Within r²SCAN, orthorhombic AlGe2Si2As (Imm2, No. 44) is found to have a formation energy of -0.2 eV per atom. orthorhombic Ba2TiO4 (Pnma, No. 62) was studied in r²SCAN, where its magnetic moment equals 0.0 μB per atom. Within r2SCAN+U, orthorhombic NiPd2O3 (Cccm, No. 66) is found to have a volume of 12 Å³ per atom. LiLuO2 (I41/amd) was studied in HSE, where its electronic permittivity equals 3.44, its lowest optical vibration at Γ equals 105 cm⁻¹ and its highest vibration at Γ, with the longitudinal shift equals 697 cm⁻¹. Within GGA-PBEsol, trigonal Mg6Si4C4O7 (P-3m1, No. 164) is found to have a magnetic moment of 0.0 μB per atom. orthorhombic CsPt9CuSiAs2 (Pmma, No. 51) was studied in r²SCAN, where its formation energy equals -0.4 eV per atom. tetragonal Cd4BeSe5 (I-4, No. 82) was studied in r2SCAN+rVV10, where its bulk modulus equals 58 GPa. Within r²SCAN, a (010) slab of monoclinic Nb3O7F (Cm, No. 8) is found to have a surface energy of 0.9 J/m². tetragonal Mg4NbRh5 (P4/m, No. 83) was studied in r2SCAN, for the best-conducting or the mean polarisation (remark: above a zero of ε1 at 1.65 eV that is too damped to count), where its energy of the lowest plasmon for the best-conducting or the mean polarisation equals 15.34 eV. TlAg2InO4 (P-3m1) was studied in HSE, where its volume equals 15 Å³ per atom. monoclinic Ca4LaBiTa2O12 (P21, No. 4) was studied in HSE, where its computed band gap equals 4.7 eV. Within r²SCAN, MnIrSn (Cmcm) is found to have a bulk modulus of 144 GPa.